Within r2SCAN, a Ga atom (bonded to 4 O; 3.76 Å from the defect) at an O vacancy holding one H (charge -1; as H on metal; the missing O was bonded to 1 Ga and 2 Zn; nearest metals Ga at 1.8 Å, Zn at 2.1 Å, Zn at 2.6 Å, In at 2.9 Å and Ga at 3.1 Å) in amorphous InGaZnO4 of low density (5.53 g/cm³) (remark: not checked against measurements; a learned potential made the glass; the structure isn't a minimum in HSE06; it may ionize in a larger cell; metals trap two of the electrons, and in HSE06 such forms are almost never as stable as charge +1; includes a lasting rearrangement of the glass; without the cell's charged background, about 0.2 eV higher per unit of positive charge; with the core hole its sign may differ) is found to have a Ga 1s XPS binding energy shift (initial-state approximation) referenced to the mean of all Ga sites in the defect-free film of -0.24 eV and an initial-state Ga 1s core-level shift (CLS) from the same atom's binding energy in the pristine structure of 0.27 eV.